{"formula": "SrYCuTe3", "sg": "Cmcm, No. 63", "xc": "DFT (r2SCAN)", "ε_elec from r2SCAN": 8.23}